DFT results

Crystal, Symmetry, Case, Functional, Remark, Phonon-limited resistivity along the c axis at 300 K [μΩ cm]
YZrB4, No. 191, "m/n superlattice, m = 1, n = 1", DFT-PBEsol, doubtful: two programs disagree under PBEsol, 10.72
TaW2ReP4, No. 187, -, DFT-PBEsol, doubtful, 38.09